Simulation summary

| crystal | symmetry | functional | result |
|---|---|---|---|
| ScHf5N3 | C2/m, #12 | r²SCAN | ρλ along the worst axis 31.4 ×10⁻¹⁶ Ω m² |
| Na2Ca3Si3O10 | C2/c, #15 | r²SCAN | B/G 1.81; longitudinal wave speed cL 6.96 km/s; S-wave velocity VS 3.92 km/s; average elastic wave velocity vm 4.36 km/s; θD 551 K; amorphous limit of the lattice thermal conductivity 1.5 W m⁻¹ K⁻¹ |